Computed values

8-formula-unit CaTiO3 perovskite supercell with 1 Na substituted for Ca and 1 Ta for Ti, one special quasirandom structure, stress-free, space group P1, pseudo-cubic axes ordered a ≤ b ≤ c by LDA (remark: the same calculation in PBEsol on the r2SCAN+rVV10 structure missed its lab check) => ε∞ along a 6.12, relative permittivity at optical frequencies for E ∥ b 6.07, c-axis electronic dielectric constant 6.08
Si dangling bond (backed by three C) with N in place of the Si near the interface of SiO2 on the polar faces of 4H-SiC (model 2), 0.8 Å from the SiO2/4H-SiC(0001) Si-face interface (interface 1), on the 4H-SiC side by r2SCAN (remark: one site in one model; not checked against measurements) => passivation reaction energy (negative if exothermic) exchanging atoms with N2 molecules and Si (Fermi level at mid-gap of 4H-SiC) 2.82 eV
aqueous cleavage of the Si-O bond of Si((CH2)3NH2)(OH)2-OSiH3 (a cluster model of a low-k film or a silane's monolayer) by water (helped by H3PO4), 3 additional explicit water molecules, 1 M etchant, associative mechanism by r2SCAN-D4/SMD//B3LYP-D4 (remark: this method missed its lab check) => free energy of activation ΔG_act (25 °C, max. rise from reactants or any prior minimum) 64.0 kJ/mol, log10 of the per-bond transition state theory rate in s⁻¹ at 25 °C in 1 M etchant 1.6
m-hafnium(IV) oxide, substitutional silicon impurity at the hafnium site neighboring a lithium interstitial, charge -1, atom: Li with 5 O at 1.95 to 2.23 Å, 1 Si at 2.21 Å and 4 Hf at 2.65 to 2.81 Å, part of the defect by r2SCAN ΔSCF (remark: such values missed their lab check, which had only other elements) => Li 1s core-level binding energy shift relative to substitutional Li on the Hf site in charge state -3 -0.71 eV, Li 1s BE shift due to initial-state effects, relative to the Li-on-Hf defect at q = -3 0.28 eV, Li 1s XPS shift due to final-state effects (referenced to lithium substituting for hafnium in the -3 charge state) -0.99 eV
the reaction CCHCH2CHCCHCHC* + O* → CCHCHCHCCHCHC* + OH* on Pt(111) by RPBE//rev-vdW-DF2 (remark: not checked against measurements) => reaction energy relative to isolated adsorbed species, without coadsorbate interactions 0.20 eV
Si(110) covered with adsorbed H, band of the bend of GeH bonded to Ge and two Si (4 modes per cell) at the reacting site before the step H* + H* → H2(g) (at two bonded surface atoms (Ge-H and Ge-H)), cell area 1.3 nm² by r2SCAN+rVV10 (remark: not checked against measurements) => surface-normal component of the infrared intensity per cell 2.3 km/mol
α-aluminum(III) oxide in No. 167, substitutional chlorine impurity at the oxygen site neighboring a substitutional gallium impurity at the aluminum site, most favourable atomic arrangement for each defect charge by r2SCAN (remark: not checked against measurements) => relaxation volume in charge state -1 with the Fermi level at the valence band maximum 24.8 Å³, defect relaxation volume in charge state -1 at EF = E_CBM 16.8 Å³, dΔE_f/dε for (001) in-plane biaxial strain (positive in tension), q = -1, εF = 0 at the VBM -805 meV/%, strain derivative of the defect formation energy for uniaxial stress along [100] (tensile strain positive), charge state -1, EF at the VBM, minimum over defect orientations -318 meV/%, max. dE_f/dε over orientations (uniaxial stress ∥ [100], tensile ε > 0, q = -1, EF = E_VBM) -249 meV/%
single interstitial Pt atom in a-Si2N2O, q = +2 e, Fermi level in mid-gap, arithmetic mean over the global-minimum sites of the cells by PBEsol on r2SCAN geometries (remark: not checked against measurements; a learned potential made the glass; the guest binds to a flaw of the glass in some cells) => insertion energy relative to bulk Pt 4.76 eV, incorporation energy relative to an isolated Pt atom -1.65 eV
aqueous cleavage of the Si-O bond of Si(OSiH3)3-OH (a cluster model of SiO2) by OH⁻ with N(CH3)4⁺, with 3 extra water molecules treated explicitly, 1 mol L⁻¹ preassembled etchant, via an associative pathway by LC-ωPBE-D3(BJ)/SMD//B3LYP-D4 (remark: this method missed its lab check; the change with temperature is unreliable) => decadic logarithm of the Eyring–Polanyi rate per bond in s⁻¹ at 80 °C with the pre-formed etchant complex at 1 mol dm⁻³ 2.5
monoclinic gallium sesquioxide, substitutional antimony impurity at the gallium site, on Ga bonded to 6 O at 2.00 Å on average, magnetization 1 μB per cell at charge +1 and 0 μB per cell at charge 0 by HISS (remark: one charge is never the lowest (negative U)) => generalized coordinate change ΔQ, charge states +1/0 2.52 amu^½ Å, largest atom displacement on changing charge state, +1/0 0.25 Å
8-formula-unit BaTiO3 perovskite supercell with 4 La substituted for Ba and 4 Ga for Ti, monoclinic Cc, single special quasirandom structure at zero stress, pseudocubic axes a ≤ b ≤ c by PBEsol on r2SCAN+rVV10 geometries (remark: not checked against measurements) => average Born effective charge of Ba along the a axis 2.86 e, average Born dynamical charge of Ba along b 2.86 e, average c-axis Born charge of barium 2.91 e, average Born effective charge of La along the a axis 4.27 e, average Born dynamical charge of La along b 4.27 e, average c-axis Born charge of lanthanum 4.36 e
gas-phase dissociative ionization e⁻ + CoCp(SMe2) → Co(SMe2)⁺ + Cp + 2 e⁻ by ωB97M-V//ωB97X-D3(BJ) (remark: not checked against measurements) => thermochemical threshold at 0 K 9.28 eV
HfZrO4 (hafnium zirconate) in No. 7, substitutional scandium impurity at the hafnium site neighboring a hydrogen interstitial, polar orthorhombic phase, Hf and Zr in alternate (001) planes, charge -1, spin 1/2, about C1 symmetry, nucleus: Zr with 7 O at 2.04 to 2.29 Å, 3.55 Å from the atom with the most spin by PBEsol on HSE06 geometries (remark: hardly checked against measurements for such a metal; this charge is never the stable one; much of the isotropic part may be the PAW potential's error; the isotropic part is numerically unsure by about 3 MHz; the orbital term is left out, and may be large; the isotropic part lacks core polarization) => isotropic ⁹¹Zr HFCC -10.6 MHz
amorphous In-Zn oxide (In:Zn = 2:1), In atom (bonded to 4 O at 2.05 to 2.17 Å), defect-free, quenched sample 4 by r2SCAN (remark: such values missed their lab check, which had only other elements; a learned potential made the glass) => C_Q(¹¹⁵In) -287 MHz, ηQ 0.51
SiO2 on Si0.75Ge0.25(110) with the in-plane lattice parameter of the Si0.75Ge0.25 fixed to that of Si, Si dangling bond (backed by three Si, a centre of the Pb family) near the interface, 0.9 Å into the Si0.75Ge0.25 from interface 1, total charge 0, reaction: Si• + H2S → Si-SH + H by r2SCAN (remark: one path at one site in one model; the bonds that change differ from those named; the released atom ends up bonded, not free; the products have a lower arrangement; not checked against measurements) => Ea,rev 0.50 eV
near-interface N_O plus H in an a-Al2O3/a-InGaZnO4 stack, z = 2.7 Å into amorphous Al2O3, with z = 0 at interface 1 by r2SCAN (remark: one site in one model; includes a wider rearrangement of the stack; the passivant doesn't stay bonded at the defect; not checked against measurements) => E_bind of H (isolated-atom reference, positive = stable against loss of the atom), same charge +3 with and without the atom 3.68 eV, E_bind of H (isolated-atom reference, positive = stable against loss of the atom), same charge +2 with and without the atom 3.13 eV
reaction Ru(chd)* → Ru* + chd* on Al/Ru-terminated RuAl(110), chd: 1,3-cyclohexadiene by harmonic transition-state theory on r2SCAN+rVV10//rev-vdW-DF2 (remark: the same calculation in rev-vdW-DF2 missed its lab check on barriers; the slab's lower magnetic state isn't used) => log₁₀ of the forward rate constant kf (s⁻¹) at 200 °C 2.3, log₁₀ of the forward rate constant kf (s⁻¹) at 300 °C 4.0, log₁₀ of the forward rate constant kf (s⁻¹) at 400 °C 5.2, base-10 logarithm of the per-site reverse rate constant in s⁻¹ at 300 °C and unit coverages 7.1
F diffusion from a deeper to a shallower site at Si/Ti-terminated TiSi(210), axes b < c < a, 1.0 F atoms/nm², from its most stable site up to 2.15 Å deep to that on the surface by rev-vdW-DF2 + harmonic transition-state theory (remark: not checked against measurements; a host atom moved far off its site) => log10 of the rate coefficient in 1/s at 200 °C 8.3, log10 of the rate coefficient in 1/s at 300 °C 9.1, log10 of the rate coefficient in 1/s at 400 °C 9.6
rearranged form of amorphous SiO2 with F, one impact of a neutral 50 eV Ar atom, incident at 30° from the normal, on a line that passes 1.22 Å from F at the top and 0.88 Å from O 3.1 Å below the top, slab at 0 K, depths below the host's highest atom, negative above it by r2SCAN molecular dynamics (remark: one trajectory, not a mean; a learned potential made the glass) => projectile–nearest-atom separation at 199 fs 3.76 Å
InGaZnO4 in non-crystalline form, one Kr atom, guest in the most stable position of one cell, its centre 2.09 Å from the nearest atom of the empty glass, nearest guest–host pair Kr–O at 2.74 Å by r2SCAN+rVV10 (remark: not checked against measurements; a learned potential made the glass; bonds of the glass change) => incorporation energy E_inc (free-gas reference, negative means bound) 2.18 eV, zero-point correction to the dissolution energy 0.03 eV
rutile (titanium(IV) oxide), substitutional magnesium impurity at the titanium site neighboring a hydrogen interstitial, defect charge of -1 by r2SCAN (remark: such values missed their lab check) => initial-state ΔEB(O 1s) w.r.t. perfect crystal (one atom at r = 2.8 Å from defect center, higher-valued of 2 site types at this r) 0.00 eV, initial-state O 1s BE shift vs. pristine bulk (one atom, 3.0 Å from defect center) 0.01 eV, initial-state O 1s BE shift vs. pristine bulk (one atom, 3.1 Å from defect center) -0.31 eV, initial-state O 1s BE shift vs. pristine bulk (one atom, 3.5 Å from defect center) -0.03 eV
single Ir interstitial in H-free a-SiOC containing 9% C, EF halfway between the valence and conduction band edges by r2SCAN+rVV10 on r2SCAN geometries (remark: not checked against measurements; the glass is a bond-switching model) => most stable charge state 0.00 e
SiFI3–TiSi2(131) adsorption system (Strukturbericht C54 substrate, Si/Ti termination, Miller indices in the a < b < c setting) by rev-vdW-DF2 (remark: an adsorbate has partly split; close to its periodic image, so may depend on the cell's size; some starts fell apart, so it may be short-lived) => change in zero-point energy upon adsorption -0.02 eV, net Bader charge of the adsorbate -0.91 e, adsorption-induced work function change at a coverage of one adsorbate per 1.11 nm² 0.60 eV, harmonic ν_max of the adsorbate 481 cm-1
NH2 adsorbed on the (111) surface of Ir precovered with 2.5 Me-amd per nm², 1.61 nm² cell, Me-amd: N,N'-dimethylacetamidinate by optB88-vdW//rev-vdW-DF2 (remark: the same calculation in rev-vdW-DF2 missed its lab check on clean surfaces) => formation energy referenced to gas-phase NH3 and H2 -0.17 eV
HfS2(P-3m1):Nb_Hf 2.08%, 3.1×10²⁰ cm⁻³, bulk layered crystal, periodic array of neutral dopants, at the undoped r2SCAN+rVV10 lattice, site symmetry 2/m, no spin-orbit coupling by TASK on r2SCAN+rVV10 geometries (remark: not checked against measurements; another form is close in energy, and other methods may prefer it) => calculated average energy of the lowest majority-spin Nb d gap state above the VB edge 1.01 eV, calculated bottom of the lowest majority-spin Nb d level in the gap (above the valence band edge) 0.94 eV, calculated upper edge of the lowest majority-spin Nb d impurity band in the gap above the valence band edge 1.05 eV, percentage occupation of the lowest majority-spin Nb d-derived level in the band gap 100 %, share on Nb of the lowest majority-spin Nb d level in the gap 63 %
fluorinated rutile SnO2(110) (9.3 F/nm²), reaction Sn* + 4 F* + TMEDA(g) → Sn vacancy + SnF4(TMEDA)(g) (TMEDA = tetramethylethylenediamine) at a top Sn atom (originally bonded to 5 O and 1 F), 1.29 nm² surface cell by rev-vdW-DF2//r2SCAN+rVV10 (remark: not checked against measurements; sensitive to the slab's thickness) => energy of the overall reaction per atom removed 2.34 eV
gaseous borazine by G0W0@ωB97X-D3(BJ)//ωB97X-D3(BJ) (remark: not checked against measurements) => IE of occupied level 8, numbered from the top with degenerate levels merged 26.4 eV, IE of occupied level 9, numbered from the top with degenerate levels merged 28.0 eV
a bilayer of α-In2Se3-type Ga2Te3 (fourfold side down) in AbBcA BcCaB stacking, sites lettered from the bottom, anions in capitals by optB86b-vdW (remark: not checked against measurements; rough, as the gap is nearly or fully closed; a layer's own planes slip at some shifts, so it may keep its form only by symmetry; sensitive to the choice of valence shells) => van der Waals gap (distance between facing atomic planes) 3.180 Å
HfSiO4 (hafnium(IV) silicate) in No. 141, substitutional fluorine impurity at the oxygen site neighboring an oxygen-site vacancy, defect charge of +3 by r2SCAN => Bader charge of one O atom 3.9 Å from the defect center -1.49 e, Bader charge of one O atom 4.0 Å from the defect center -1.47 e, Bader charge of one Hf atom 4.8 Å from the defect center 2.71 e
orthorhombic lead(II) zirconate, substitutional sulfur impurity at the oxygen site, 4f position, CN = 2 (Zr), average bond length 2.05 Å by r2SCAN with HSE06 band edges (remark: an unsure finite-size correction; a lower state may be missing; such peaks were too low in GaN) => luminescence peak if a centre of charge +6 captures an electron radiatively 1.60 eV
a-In-Ga-O (cation ratio In:Ga = 1:5), O atom (bonded to 1 In and 2 Ga; 3.26 Å from the defect) at an O vacancy holding one H (charge +1; as H on metal; the missing O was bonded to 3 Ga; nearest metals Ga at 1.8 Å, Ga at 2.0 Å, Ga at 2.1 Å, Ga at 3.1 Å and Ga at 3.6 Å) by LAK on r2SCAN geometries (remark: such values missed their lab check; a learned potential made the glass) => nuclear quadrupole coupling constant C_Q of ¹⁷O 5.42 MHz
gaseous isocyanic acid (HNCO), N atom (bonded to H and C), free gas-phase molecule by all-electron r2SCAN ΔSCF on r2SCAN+rVV10 geometries => N 1s binding energy shift relative to N bonded to 3 H in gas-phase NH3 0.89 eV